First-principles data

[rev-vdW-DF2] H2 adsorbed on Si-terminated ZrSi2(021) (axes c < a < b): d(H_ads–Zr_surf), shortest = 2.17 Å, hydrogen–hydrogen bond length in the adsorbate = 0.80 Å
[r2SCAN+rVV10] atomic H adsorbed on bare ZrN(100), coverage 0.73 per nm² (remark: the program warned about an electronic state): length of the shortest adsorbate-to-surface H-Zr bond = 1.94 Å